r²SCAN predicts that monoclinic CaMgC2N4 (P2/m, no. 10) has a crystallographic density Dx of 2.387 g/cm^3, an average distance from each atom to its closest neighbor of 1.496 Å, an average distance from Mg to its 6 nearest neighbors of 2.245 Å and an average distance from Ca to its 6 nearest neighbors of 2.419 Å.
r²SCAN+D3(BJ) gives trigonal Pt2Se3Te (P3m1, no. 156) (at 1 GPa) a relative change in volume ΔV/V0 of -2.550 %.
rVV10 predicts that trigonal ditin trisulfide (P-3m1, no. 164) has a lowest Γ-point phonon frequency excluding acoustic modes (imaginary reported as negative) of -44.16 cm-1.
HISS predicts that orthorhombic SrZn2Si2N (Fmmm, no. 69) has a volume of 17 Å³/atom.
PET-OMAD-S (machine-learned potential) gives ReB2-type RuB2 (P63/mmc) (+2% uniaxial strain along [0001]) a strain energy per atom of 6.515 meV atom⁻¹ and a uniaxial tensile stress (negative in compression) of 12.05 GPa.
HSE06 predicts that tetragonal BaMnGa2Ge (P4/mmm, no. 123) (+2.4% biaxial strain in the (100) plane, other dimensions held) has a computed Eg of 0.0 eV.
r²SCAN predicts that orthorhombic BaSr2CaSe4 (Cmmm, no. 65) has a static dielectric constant κ of 11.
r²SCAN+D3(BJ) gives monoclinic Ta3NbC2Se4 (Cm, no. 8) a formation energy from the elements of -0.9 eV atom⁻¹.